Relaxed structures from a DFT study of one H2O molecule in amorphous Y2Si2O7

They can include metastable forms, forms that only their symmetry keeps from distorting, and reference structures, such as a clean host or a free molecule. Many lattices were held, and may come from another functional. Learned potentials proposed many of the starting structures, and made any amorphous part.

A cell of the film with one added H2O (2 H, 71 O, 20 Si and 20 Y atoms), relaxed in r2SCAN+rVV10:
113
Lattice="11.143 0.1058 -0.0613 0.1051 11.2073 -0.0547 -0.059 -0.0543 11.3881" pbc="T T T"
O 6.743 6.328 -0.01
O 10.987 0.202 0.11
Y 4.823 4.775 0.138
Si 10.181 7.117 0.06
O 3.414 1.44 0.176
H 4.432 0.204 0.485
O 10.297 5.559 0.471
O 5.319 10.792 0.612
H 6.005 0.174 0.706
O 7.574 1.161 0.833
O 8.106 3.837 0.931
Y 2.325 8.135 0.904
O 2.081 5.854 1.036
O 1.084 2.19 1.167
O 5.601 2.893 1.249
O 6.103 8.503 1.208
O 9.895 8.165 1.291
Y 9.346 10.91 1.369
Si 2.7 2.036 1.472
Si 7.184 2.637 1.451
Si 6.517 6.925 1.492
Y 10.232 3.678 1.723
O 3.132 3.615 1.815
O 5.375 5.951 2.09
O 3.669 9.465 2.095
Si 5.3 9.568 2.239
Si 2.225 4.924 2.351
O 7.86 6.917 2.43
O 9.599 1.678 2.579
O 3.042 1.111 2.747
Si 9.038 7.999 2.683
O 0.789 4.397 2.864
O 1.288 8.277 2.94
O 8.505 9.499 2.934
O 5.973 10.858 3.029
O 0.223 10.942 3.082
O 7.2 2.833 3.155
Y 5.087 1.729 3.396
O 2.941 5.656 3.553
O 5.511 8.518 3.628
Y 2.243 10.322 3.707
Si 10.414 1.007 3.812
O 9.395 4.337 3.767
O 10.075 7.46 3.8
Si 7.986 3.782 4.323
Y 4.899 5.451 4.268
Si 0.442 7.854 4.254
O 0.253 2.06 4.552
O 4.31 3.23 4.691
Y 7.516 10.419 4.738
O 9.446 0.32 4.927
O 6.971 4.873 4.943
Y 0.193 4.577 4.965
O 1.014 6.629 5.192
Si 4.967 8.553 5.173
O 6.13 1.207 5.328
O 3.371 8.887 5.255
O 0.585 9.104 5.332
O 2.344 0.545 5.388
O 8.317 2.707 5.516
Si 1.34 1.705 5.786
O 5.235 7.075 5.758
O 1.994 3.245 5.949
O 8.792 9.024 5.874
O 5.774 9.713 5.962
Si 3.693 3.353 6.204
Si 7.158 1.955 6.34
O 4.213 4.827 6.595
Y 2.03 7.93 6.709
Y 10.472 10.581 6.718
O 10.386 4.086 6.792
O 9.895 6.681 6.89
O 0.385 1.278 7.011
Si 8.923 8.027 7.138
O 7.562 0.699 7.279
O 3.921 2.176 7.282
O 6.489 3.134 7.305
Y 6.26 5.664 7.252
Y 5.299 11.173 7.545
Si 9.794 5.275 7.719
O 7.517 7.557 7.748
O 1.251 9.632 8.088
O 8.261 5.054 8.159
O 9.803 8.921 8.156
O 2.437 6.461 8.437
Y 10.382 2.439 8.536
O 3.594 8.675 8.516
O 3.413 11.169 8.732
O 9.873 0.328 8.813
Si 6.57 2.903 8.946
O 5.28 6.773 8.894
O 6.439 10.083 9.024
O 10.639 4.992 9.111
Si 2.566 9.866 9.068
Si 3.754 7.147 9.161
O 5.698 1.595 9.334
O 8.133 2.629 9.336
Y 3.301 2.067 9.485
Y 7.783 0.352 9.709
O 6.117 4.23 9.727
O 1.093 1.746 9.818
Y 7.048 8.212 9.85
Y 10.823 9.739 9.891
O 3.1 4.104 10.243
Y 1.449 5.459 10.235
O 8.963 7.108 10.331
Y 8.405 4.849 10.425
O 2.042 9.608 10.564
O 3.483 6.991 10.75
O 8.712 9.911 10.834
O 0.39 7.516 10.9
O 10.199 2.7 10.974
Si 0.275 1.539 11.208

A cell of the film with one added H2O (2 H, 71 O, 20 Si and 20 Y atoms), relaxed in r2SCAN+rVV10:
113
Lattice="11.143 0.1058 -0.0613 0.1051 11.2073 -0.0547 -0.059 -0.0543 11.3881" pbc="T T T"
O 6.759 6.346 -0.026
O 10.916 0.204 0.132
O 3.376 1.574 0.082
Si 10.201 7.11 0.055
Y 4.931 4.709 0.175
O 10.289 5.563 0.493
O 7.663 1.204 0.786
O 8.087 3.887 0.907
Y 2.294 8.146 0.888
O 2.073 5.886 1.03
O 1.056 2.188 1.184
O 5.641 2.852 1.262
O 9.934 8.171 1.291
O 6.1 8.486 1.286
Si 2.698 2.054 1.419
Si 7.236 2.639 1.441
Y 9.295 10.893 1.38
Si 6.563 6.895 1.486
Y 10.222 3.687 1.722
O 3.139 3.623 1.824
O 5.435 5.93 2.12
O 3.729 9.4 2.116
Si 2.241 4.939 2.326
O 7.911 6.894 2.409
Si 5.304 9.346 2.455
O 9.575 1.676 2.57
O 3.044 1.101 2.687
Si 9.08 7.98 2.683
O 0.795 4.416 2.827
O 5.941 10.767 2.901
O 1.311 8.289 2.965
O 8.506 9.459 2.962
O 7.242 2.852 3.143
O 0.186 10.925 3.077
Y 5.116 1.691 3.277
O 2.952 5.655 3.546
Y 2.225 10.341 3.66
Si 10.375 0.995 3.799
O 9.403 4.36 3.782
O 10.114 7.43 3.8
O 5.553 8.39 3.794
Si 7.992 3.797 4.334
Y 4.903 5.462 4.287
Si 0.465 7.859 4.275
O 0.204 2.052 4.528
O 4.415 3.219 4.627
Y 7.506 10.388 4.756
O 9.41 0.309 4.921
Y 0.219 4.61 4.899
O 6.97 4.89 4.949
O 6.21 1.184 5.193
O 1.054 6.645 5.218
Si 4.939 8.52 5.328
O 3.368 8.924 5.28
O 0.561 9.111 5.348
O 2.267 0.484 5.363
O 8.339 2.733 5.54
Si 1.301 1.68 5.736
O 2.043 3.177 5.767
O 5.111 7.031 5.906
O 8.781 9.011 5.876
O 5.778 9.696 6.04
Si 3.73 3.236 6.109
Si 7.155 1.926 6.292
O 4.131 4.707 6.654
Y 2.016 8.001 6.742
Y 10.443 10.594 6.729
O 10.603 4.142 6.841
O 9.916 6.683 6.867
O 0.364 1.307 6.998
Si 8.929 8.008 7.131
O 3.948 2.036 7.156
O 7.505 0.674 7.259
O 6.464 3.104 7.251
Y 6.232 5.614 7.33
H 1.106 3.988 7.589
Y 5.252 11.176 7.627
Si 9.832 5.288 7.715
O 7.53 7.517 7.747
H 2.558 4.553 7.861
O 8.294 4.983 8.056
O 1.22 9.68 8.112
O 9.798 8.907 8.152
O 1.836 3.993 8.254
O 2.498 6.55 8.441
O 3.593 8.783 8.538
Y 10.353 2.409 8.57
O 3.249 0.042 8.822
O 9.81 0.323 8.816
Si 6.564 2.911 8.894
O 5.297 6.861 8.908
Si 2.524 9.943 9.105
O 6.38 10.105 9.135
O 10.563 5.062 9.169
Si 3.784 7.261 9.193
O 5.662 1.645 9.322
O 8.117 2.625 9.316
Y 3.193 2.176 9.425
O 6.153 4.295 9.611
Y 7.721 0.383 9.806
O 1.029 1.688 9.833
Y 7.08 8.214 9.837
Y 10.781 9.744 9.905
Y 1.503 5.445 10.2
O 3.231 4.192 10.348
O 8.974 7.116 10.337
Y 8.451 4.846 10.384
O 1.986 9.652 10.589
O 3.498 7.109 10.769
O 8.678 9.889 10.841
O 0.398 7.505 10.873
O 10.179 2.719 10.979
Si 0.237 1.53 11.237

A cell of the film with one added H2O (2 H, 71 O, 20 Si and 20 Y atoms), relaxed in r2SCAN+rVV10:
113
Lattice="11.143 0.1058 -0.0613 0.1051 11.2073 -0.0547 -0.059 -0.0543 11.3881" pbc="T T T"
O 6.743 6.342 -0.043
O 10.917 0.318 0.101
Y 4.838 4.808 0.119
Si 10.2 7.134 0.063
O 3.262 1.396 0.201
O 10.325 5.579 0.479
O 7.645 1.259 0.788
H 2.59 10.922 0.774
Y 2.345 8.191 0.898
O 8.076 3.934 0.951
O 2.103 5.908 1.021
H 1.033 10.873 0.98
O 1.018 2.258 1.192
O 5.594 2.92 1.213
O 9.919 8.188 1.292
O 6.197 8.502 1.279
O 1.892 10.497 1.329
Si 7.182 2.693 1.429
Y 9.251 10.941 1.407
Si 2.653 2.096 1.496
Si 6.58 6.888 1.475
O 3.118 3.669 1.77
Y 10.198 3.73 1.768
O 5.418 5.965 2.109
O 3.859 9.296 2.2
Si 2.228 4.977 2.332
O 7.929 6.864 2.394
Si 5.431 9.356 2.474
O 9.549 1.716 2.619
Si 9.067 7.983 2.679
O 3.024 1.231 2.808
O 0.791 4.452 2.852
O 1.313 8.221 2.939
O 6.011 10.823 2.854
O 8.495 9.463 2.959
O 7.177 2.891 3.144
O 0.085 10.909 3.121
Y 5.111 1.696 3.327
O 2.971 5.66 3.547
Y 2.2 10.308 3.634
Si 10.341 1.013 3.845
O 9.399 4.346 3.808
O 10.09 7.425 3.794
O 5.776 8.485 3.848
Si 0.457 7.809 4.239
Si 7.978 3.797 4.342
Y 4.904 5.407 4.301
O 0.227 2.043 4.558
O 4.362 3.182 4.686
Y 7.505 10.361 4.77
O 9.376 0.335 4.975
Y 0.23 4.54 4.966
O 6.983 4.899 4.977
O 1.032 6.587 5.182
O 3.423 8.895 5.201
O 6.16 1.151 5.262
Si 4.997 8.523 5.315
O 0.595 9.063 5.304
O 2.291 0.474 5.369
O 8.294 2.704 5.522
Si 1.331 1.663 5.77
O 2.017 3.189 5.917
O 5.143 7.025 5.864
O 8.816 9.005 5.868
O 5.797 9.683 6.095
Si 3.714 3.286 6.192
Si 7.136 1.917 6.319
O 4.213 4.763 6.598
Y 2.073 7.901 6.643
Y 10.491 10.548 6.699
O 10.409 4.086 6.786
O 9.923 6.689 6.887
O 0.375 1.261 7.004
Si 8.931 8.01 7.133
O 7.496 0.684 7.306
O 3.928 2.117 7.279
O 6.466 3.104 7.283
Y 6.25 5.609 7.302
Y 5.285 11.177 7.615
Si 9.823 5.282 7.708
O 7.517 7.534 7.72
O 1.233 9.614 7.959
O 8.292 5.04 8.145
O 9.765 8.921 8.173
O 2.458 6.485 8.416
O 3.61 8.704 8.418
Y 10.347 2.432 8.482
O 3.242 -0.01 8.747
O 9.85 0.329 8.803
Si 6.554 2.906 8.928
O 5.293 6.812 8.893
Si 2.529 9.863 8.942
O 10.667 5.021 9.1
Si 3.765 7.195 9.131
O 6.385 10.097 9.152
O 8.115 2.626 9.32
O 5.671 1.622 9.364
Y 3.288 2.061 9.536
O 6.121 4.269 9.66
Y 7.75 0.377 9.785
O 1.04 1.847 9.815
Y 7.073 8.186 9.816
Y 10.792 9.757 9.877
O 3.122 4.124 10.237
Y 1.472 5.498 10.223
O 8.977 7.105 10.339
Y 8.48 4.821 10.41
O 1.988 9.568 10.408
O 3.491 7.059 10.719
O 0.395 7.537 10.889
O 8.728 9.926 10.857
O 10.14 2.823 10.967
Si 0.213 1.673 11.199

A cell of the film with one added H2O (2 H, 71 O, 20 Si and 20 Y atoms), relaxed in r2SCAN+rVV10:
113
Lattice="11.1059 0.0941 0.065 0.0935 11.8725 0.4058 0.0668 0.4114 10.7812" pbc="T T T"
O 9.521 2.678 0.471
Si 3.2 4.097 0.62
O 4.814 3.936 0.673
O 8.685 8.939 0.718
O 8.794 6.173 0.786
O 0.115 7.16 0.826
O 2.32 2.772 0.972
O 4.367 10.115 1.033
O 6.944 1.872 1.125
Si 8.092 3.003 1.054
O 0.807 0.51 1.188
Si 10.384 5.871 1.169
Si 5.197 11.437 1.486
O 2.667 5.315 1.621
Y 6.391 5.396 1.605
Si 3.171 6.902 1.746
Si 1.071 10.76 1.655
O 6.767 11.143 1.753
O 10.894 9.916 2.043
O 4.742 6.994 2.187
O 7.987 3.846 2.445
Y 8.74 10.463 2.383
O 4.612 0.299 2.477
O 9.106 0.701 2.725
Y 2.461 1.043 2.678
O 10.375 5.583 2.731
O 2.295 7.89 2.704
O 2.128 10.675 2.874
Y 6.791 0.983 3.124
Y 0.162 7.52 3.26
O 5.313 4.791 3.503
O 7.441 6.488 3.531
O 9.181 8.585 3.497
O 0.232 2.104 3.613
O 3.31 2.855 3.586
Si 9.968 1.33 3.964
O 1.407 5.75 4.091
Si 4.664 3.534 4.215
Y 9.061 4.538 4.283
Y 3.049 9.402 4.344
Si 8.352 7.539 4.372
O 7.368 10.855 4.444
O 5.675 2.275 4.521
Y 5.347 6.854 4.472
O 5.186 9.225 4.501
O 8.848 2.237 4.783
Y 1.538 3.656 4.786
O 9.429 6.707 5.24
O 3.339 7.248 5.187
O 2.832 11.743 5.232
Si 6.523 9.773 5.254
O 10.447 11.919 5.311
Si 1.892 6.541 5.423
O 7.33 8.318 5.406
O 0.805 7.775 5.543
O 4.072 3.898 5.694
O 10.718 4.159 5.896
O 7.593 4.421 5.895
Y 4.266 1.669 6.246
O 1.945 2.155 6.413
O 1.952 5.311 6.489
O 5.563 6.063 6.525
O 2.527 9.608 6.643
Si 2.357 11.283 6.711
O 6.143 10.215 6.775
Y 7.966 2.438 6.904
Si 10.43 11.443 6.851
O 6.185 0.86 7.032
O 9.883 9.963 7.026
Si 6.843 5.242 7.072
Y 10.087 7.852 7.176
O 0.867 11.461 7.302
O 9.485 0.679 7.369
Si 10.829 4.398 7.481
Y 3.826 5.13 7.624
H 5.785 8.654 7.643
O 3.413 11.911 7.742
O 7.823 6.267 7.854
Si 2.052 2.414 8.008
O 6.26 4.034 8.045
O 9.463 3.723 8.102
O 10.816 5.923 8.097
O 2.901 7.193 8.059
Si 2.388 8.724 8.064
Si 6.38 11.214 8.084
O 3.645 2.832 8.192
O 0.924 3.591 8.325
H 6.649 7.491 8.275
O 5.884 8.099 8.438
O 0.818 8.535 8.609
O 7.855 10.954 8.728
O 7.788 1.641 9.073
O 3.218 9.574 9.111
O 1.667 1.385 9.184
O 5.4 10.852 9.278
Si 8.788 12.187 9.263
O 9.233 7.89 9.438
Y 8.98 5.366 9.472
O 2.939 4.976 9.846
Y 1.502 6.602 9.82
Y 3.313 11.632 9.948
Y 5.913 2.777 9.989
Y 4.952 8.909 10.405
Y 10.779 9.705 10.448
O 9.837 11.699 10.352
O 4.739 1.06 10.673
Y 0.509 2.644 10.681
O 7.424 4.436 10.718
O 11.028 5.262 10.83
Si 8.316 8 10.791
O 6.755 7.606 10.87
O 3.134 7.73 10.96
O 1.559 10.648 10.962

A cell of the film with one added H2O (2 H, 71 O, 20 Si and 20 Y atoms), relaxed in r2SCAN+rVV10:
113
Lattice="11.1059 0.0941 0.065 0.0935 11.8725 0.4058 0.0668 0.4114 10.7812" pbc="T T T"
O 9.475 2.735 0.389
O 4.771 4.046 0.534
Si 3.134 4.106 0.613
O 8.734 8.98 0.695
O 8.76 6.22 0.766
O 0.091 7.193 0.832
O 2.33 2.743 0.989
Si 8.059 3.026 1.038
O 4.383 10.08 1.037
O 6.912 1.897 1.125
O 0.801 0.507 1.234
Si 10.349 5.917 1.17
Si 5.224 11.409 1.462
Y 6.434 5.458 1.626
O 2.664 5.279 1.689
Si 1.095 10.759 1.68
O 6.793 11.139 1.745
Si 3.128 6.873 1.761
O 4.733 7.003 2.098
O 10.919 9.92 2.069
O 4.626 0.305 2.43
O 8 3.871 2.426
Y 8.757 10.458 2.392
O 9.105 0.713 2.703
Y 2.489 1.032 2.696
O 10.343 5.617 2.726
O 2.3 7.869 2.75
O 2.171 10.664 2.879
Y 6.789 0.968 3.122
Y 0.157 7.521 3.282
O 5.321 4.789 3.478
O 7.421 6.51 3.493
O 9.184 8.576 3.482
O 0.214 2.134 3.609
O 3.339 2.851 3.585
Si 9.963 1.338 3.95
O 1.373 5.738 4.114
Si 4.684 3.536 4.221
Y 9.103 4.516 4.279
Si 8.353 7.528 4.351
Y 3.044 9.384 4.375
O 7.354 10.836 4.439
O 5.697 2.275 4.548
Y 5.349 6.852 4.505
O 5.179 9.213 4.55
O 8.828 2.226 4.767
Y 1.569 3.646 4.798
O 9.429 6.695 5.22
O 3.333 7.207 5.202
O 2.825 11.768 5.223
Si 6.538 9.749 5.289
O 10.454 11.928 5.292
Si 1.871 6.523 5.449
O 7.341 8.291 5.392
O 0.801 7.772 5.563
O 4.09 3.924 5.692
O 10.734 4.128 5.882
O 7.63 4.451 5.869
Y 4.319 1.707 6.315
O 1.999 2.16 6.446
O 1.93 5.278 6.5
O 5.598 6.073 6.535
O 2.501 9.643 6.634
Si 2.355 11.322 6.704
O 6.242 10.176 6.813
Si 10.426 11.452 6.834
Y 7.953 2.435 6.891
O 9.877 9.972 6.988
O 6.169 0.812 7.136
Si 6.866 5.222 7.073
Y 10.042 7.859 7.184
O 0.861 11.499 7.296
O 9.466 0.676 7.351
Si 10.837 4.381 7.465
Y 3.831 5.181 7.638
O 3.434 11.905 7.741
Si 2.078 2.432 8.043
O 6.295 3.927 7.956
O 7.802 6.19 7.96
O 2.804 7.205 7.997
Si 2.338 8.743 8.036
O 9.468 3.697 8.068
O 10.809 5.908 8.083
Si 6.409 11.137 8.13
O 3.668 2.875 8.236
O 0.9 3.558 8.337
O 0.772 8.586 8.585
O 7.882 10.955 8.817
O 7.814 1.665 9.087
H 6.095 6.446 9.143
O 3.187 9.537 9.112
O 1.72 1.391 9.22
O 5.138 6.328 9.329
O 5.421 10.67 9.286
Si 8.815 12.212 9.275
O 9.303 7.928 9.418
Y 9.019 5.28 9.502
Y 1.405 6.621 9.77
Y 5.921 2.743 9.936
O 2.774 4.967 9.868
Y 3.34 11.594 9.934
H 5.053 5.671 10.079
O 9.908 11.77 10.345
Y 10.805 9.746 10.446
Y 4.85 8.82 10.461
O 4.793 1.002 10.612
Y 0.5 2.607 10.702
O 7.368 4.471 10.716
Si 8.353 8.06 10.734
O 6.784 7.734 10.757
O 10.997 5.29 10.851
O 2.998 7.711 10.988
O 1.587 10.671 10.982

A cell of the film with one added H2O (2 H, 71 O, 20 Si and 20 Y atoms), relaxed in r2SCAN+rVV10:
113
Lattice="11.1059 0.0941 0.065 0.0935 11.8725 0.4058 0.0668 0.4114 10.7812" pbc="T T T"
Y 0.473 2.405 0.123
O 4.927 3.955 0.618
Si 3.301 4.074 0.679
O 8.642 8.989 0.711
O 8.709 6.268 0.793
O 0.107 7.116 0.862
H 9.573 0.983 0.963
O 2.467 2.762 1.146
O 4.357 10.204 1.1
O 7.238 1.861 1.177
Si 10.288 5.873 1.161
O 0.989 0.562 1.285
Si 8.21 3.155 1.347
O 9.786 3.121 1.502
Si 5.255 11.498 1.519
Y 6.351 5.474 1.61
O 2.8 5.276 1.717
Si 1.106 10.809 1.717
Si 3.168 6.885 1.762
O 6.805 11.158 1.79
O 10.841 10.054 1.974
O 4.77 7.1 2.071
O 4.685 0.382 2.501
Y 8.704 10.375 2.483
O 9.195 0.622 2.65
O 7.624 3.944 2.651
O 10.31 5.595 2.728
Y 2.54 1.014 2.806
O 2.297 7.828 2.765
O 2.085 10.618 2.994
Y 6.864 1.003 3.177
Y 0.173 7.414 3.333
O 5.169 4.861 3.502
O 7.388 6.553 3.505
O 9.238 8.544 3.511
O 0.327 2.055 3.658
Si 10.043 1.291 3.888
O 3.378 2.759 3.914
O 1.381 5.674 4.161
Si 4.764 3.57 4.336
Y 9.053 4.512 4.263
Si 8.346 7.533 4.367
O 5.182 9.169 4.412
Y 3.028 9.335 4.425
O 7.341 10.848 4.49
O 5.81 2.325 4.571
Y 5.361 6.847 4.551
O 8.872 2.179 4.673
Y 1.479 3.594 4.857
O 9.435 6.662 5.183
O 3.347 7.195 5.22
O 10.534 11.833 5.155
Si 6.461 9.745 5.254
O 2.9 11.733 5.317
O 7.342 8.331 5.403
Si 1.912 6.475 5.481
O 0.832 7.713 5.586
O 4.344 3.938 5.864
O 7.542 4.439 5.863
O 10.671 4.101 5.964
Y 4.186 1.662 6.213
O 1.915 2.181 6.513
O 2.031 5.261 6.552
O 5.621 6.188 6.656
O 2.551 9.589 6.718
O 5.904 10.176 6.71
Si 10.448 11.364 6.69
Y 7.92 2.428 6.824
O 9.916 9.884 6.834
Si 2.363 11.258 6.775
O 6.082 0.815 7
O 9.381 0.599 7.08
Si 6.939 5.352 7.075
Y 10.021 7.801 7.157
O 0.837 11.451 7.25
Si 10.778 4.358 7.553
O 8.049 6.377 7.639
Y 3.919 5.113 7.712
O 3.37 11.928 7.825
Si 6.238 11.14 8.001
Si 2.05 2.46 8.113
O 10.82 5.91 8.098
O 3.013 7.198 8.148
Si 2.435 8.711 8.145
O 3.652 2.858 8.221
O 9.396 3.721 8.165
O 6.474 4.213 8.201
O 0.885 3.608 8.412
O 7.766 10.788 8.449
O 0.861 8.487 8.645
O 7.808 1.455 8.916
Si 8.733 11.986 8.93
O 3.209 9.606 9.2
O 1.694 1.471 9.331
O 5.406 10.783 9.314
Y 8.887 5.494 9.398
O 9.297 7.931 9.444
Y 1.448 6.527 9.775
O 9.89 11.394 9.847
O 2.9 4.925 9.938
Y 3.335 11.722 10.015
Y 6.203 2.746 10.06
H 9.985 0.667 10.318
Y 10.892 9.62 10.524
O 6.727 7.675 10.595
Y 4.853 8.955 10.561
O 4.887 1.105 10.677
Si 8.288 8.084 10.721
O 9.899 1.545 10.803
O 7.663 4.416 10.837
O 10.902 5.297 10.764
O 3.03 7.71 10.985
O 1.62 10.689 11.034

A cell of the film with one added H2O (2 H, 71 O, 20 Si and 20 Y atoms), relaxed in r2SCAN+rVV10:
113
Lattice="11.3825 -0.0127 -0.055 -0.011 11.2241 0.1663 -0.0553 0.1671 11.233" pbc="T T T"
O 5.758 5.319 0.101
Si 7.37 5.572 0.236
O 7.978 4.046 0.251
O 1.509 6.515 0.284
Si 1.203 8.136 0.315
O 2.978 2.621 0.362
O 8.64 9.315 0.43
Y 9.972 3.062 0.566
O 10.974 8.329 0.571
Si 0.314 5.475 0.842
O 0.015 0.934 1.21
O 0.708 3.97 1.2
O 2.13 9.03 1.207
O 3.202 0.207 1.365
Y 4.461 9.535 1.544
O 5.409 2.623 1.553
O 4.242 7.183 1.741
O 6.108 11.105 1.672
O 7.742 6.086 1.752
Y 8.359 11.053 2.014
O 11.058 6.235 2.067
Si 5.808 1.245 2.321
Y 9.258 7.577 2.269
Y 2.276 3.046 2.509
Y 7.076 4.016 2.548
O 9.494 3.284 2.724
Y 1.374 10.519 2.729
O 2.736 5.24 2.843
O 10.292 9.66 2.794
O 7.282 1.684 2.905
Si 4.075 6.176 2.976
O 7.725 9.166 3.178
O 5.319 5.224 3.365
O 3.414 9.627 3.487
O 4.987 0.852 3.662
O 1.359 8.091 3.808
O 9.241 0.411 3.901
O 2.273 0.961 3.857
O 0.649 3.496 3.892
Si 10.434 3.572 4.036
Y 0.914 5.93 4.01
Si 10.154 10.336 4.277
O 3.736 2.978 4.386
O 10.25 5.168 4.414
O 3.794 7.085 4.403
Si 2.81 8.456 4.394
Si 3.708 1.356 4.53
O 8.488 7.121 4.502
O 7.253 3.898 4.723
Si 7.943 8.618 4.684
O 0.279 10.573 4.782
Y 7.883 1.78 5.085
O 9.859 2.824 5.381
Y 5.089 4.33 5.446
O 9.275 9.443 5.391
O 6.616 8.877 5.594
Y 8.653 5.261 5.839
O 2.865 8.965 5.929
O 3.761 0.783 6.027
O 1.228 6.138 6.105
O 6.908 0.234 6.325
O 6.181 6.08 6.373
Y 1.7 10.958 6.372
O 5.986 2.68 6.82
Y 4.343 7.63 6.865
Si 6.694 9.917 6.881
O 11.269 0.714 7.034
O 3.798 5.238 7.05
Si 0.669 5.543 7.444
O 8.399 3.467 7.454
O 10.52 4.985 7.47
O 0.7 9.309 7.613
Y 10.461 2.543 7.741
O 5.284 9.738 7.673
O 8.188 6.383 7.774
O 7.903 9.38 7.804
Y 9.97 10.284 7.777
Si 6.609 6.115 7.943
Y 4.984 0.793 8.017
Si 6.925 3.262 7.993
O 1.535 4.29 8.055
O 2.574 0.563 8.195
H 2.723 1.563 8.223
Si 3.186 4.358 8.269
O 3.773 2.854 8.399
O 8.963 0.968 8.52
O 0.545 6.811 8.542
O 2.97 7.767 8.524
O 6.339 4.646 8.641
Si 1.43 8.227 8.557
O 5.702 7.182 8.732
H 2.13 0.386 9.078
Y 9.757 6.461 9.207
O 6.771 2.295 9.311
O 9.767 8.68 9.427
Si 7.859 1.038 9.726
O 3.543 5.012 9.716
O 6.806 11.061 9.748
Y 6.912 8.899 9.822
O 10.979 2.256 9.991
O 1.277 8.84 10.046
O 4.34 1.074 10.264
O 7.907 6.825 10.439
O 10.672 10.824 10.417
O 1.683 0.652 10.477
Y 4.879 3.401 10.604
Y 4.106 6.936 10.644
Si 0.116 0.953 10.835
Si 9.975 9.423 10.839
O 10.468 5.369 10.912
O 5.092 8.825 10.913
Si 3.062 1.214 11.232
O 8.49 1.343 11.197

A cell of the film with one added H2O (2 H, 71 O, 20 Si and 20 Y atoms), relaxed in r2SCAN+rVV10:
113
Lattice="11.3825 -0.0127 -0.055 -0.011 11.2241 0.1663 -0.0553 0.1671 11.233" pbc="T T T"
O 5.727 5.286 0.07
Si 7.332 5.555 0.211
O 1.439 6.371 0.228
O 8.001 4.06 0.322
Si 1.14 7.986 0.359
O 8.62 9.334 0.421
O 10.887 8.211 0.507
Y 9.91 2.969 0.597
O 3.033 2.165 0.857
Si 0.273 5.367 0.851
O 0.001 0.783 1.146
O 0.733 3.874 1.245
O 3.182 10.904 1.224
O 1.992 8.712 1.426
O 5.428 2.711 1.594
O 7.663 6.138 1.724
O 4.291 7.139 1.743
Y 4.663 9.425 1.701
O 6.079 11.188 1.696
O 11.011 6.165 2.045
Y 8.329 11.059 2.009
Y 9.21 7.562 2.26
Si 5.798 1.325 2.355
Y 7.079 4.062 2.539
Y 2.287 3.053 2.719
Y 1.402 10.427 2.675
O 9.527 3.27 2.768
O 10.256 9.606 2.796
O 7.29 1.725 2.914
O 2.72 5.272 2.892
Si 4.073 6.186 3.009
O 7.624 9.191 3.167
O 5.308 5.224 3.401
O 3.414 9.642 3.521
O 4.989 0.915 3.722
O 9.254 0.424 3.857
O 2.322 0.95 3.87
O 1.323 8.143 3.915
O 0.643 3.543 4.01
Y 0.883 5.993 4.006
Si 10.423 3.603 4.092
Si 10.142 10.334 4.255
O 10.229 5.206 4.424
O 3.812 7.144 4.401
Si 2.798 8.485 4.439
O 8.459 7.162 4.47
Si 3.709 1.361 4.634
O 3.734 2.986 4.564
O 7.319 3.956 4.714
Si 7.904 8.655 4.676
O 0.265 10.595 4.766
Y 7.904 1.82 5.059
O 9.858 2.851 5.442
O 9.24 9.472 5.366
Y 5.189 4.375 5.467
O 6.592 8.915 5.62
Y 8.665 5.337 5.864
O 2.869 9.02 5.962
O 1.21 6.292 6.074
O 6.86 0.31 6.244
O 3.663 0.796 6.162
O 6.304 6.137 6.352
Y 1.629 10.958 6.364
O 6.176 2.754 6.82
Y 4.418 7.747 6.85
O 3.861 5.443 6.891
Si 6.675 10.015 6.87
O 11.338 0.751 7.097
Si 0.728 5.645 7.412
O 10.614 5.019 7.485
O 8.498 3.641 7.617
O 0.734 9.383 7.71
O 5.274 9.86 7.672
Y 10.472 2.596 7.764
O 8.282 6.548 7.752
O 7.909 9.525 7.781
O 1.689 4.416 7.921
Si 6.706 6.235 7.928
Y 9.981 10.343 7.857
Y 5.046 0.989 8.014
Si 6.998 3.385 8.066
Si 3.354 4.537 8.121
O 4.012 3.075 8.281
O 8.933 1.033 8.497
O 3.038 7.889 8.531
O 6.409 4.789 8.63
O 0.604 6.861 8.56
Si 1.487 8.283 8.619
O 5.783 7.315 8.684
Y 9.799 6.423 9.234
O 6.781 2.388 9.348
O 9.691 8.655 9.403
O 3.669 5.25 9.538
H 1.551 3.881 9.553
Si 7.834 1.104 9.719
O 6.771 11.139 9.73
Y 6.984 8.961 9.799
O 10.909 2.226 10.006
O 4.206 1.181 10.115
O 1.331 8.798 10.146
O 1.641 0.628 10.312
O 2.036 3.443 10.269
O 10.631 10.774 10.322
O 7.914 6.784 10.411
Y 4.181 7.041 10.625
Y 4.489 3.429 10.657
Si 0.114 0.892 10.762
Si 9.943 9.387 10.815
O 10.476 5.204 10.892
O 5.241 8.851 10.995
H 1.506 3.509 11.091
Si 2.998 0.977 11.172
O 8.474 1.336 11.2
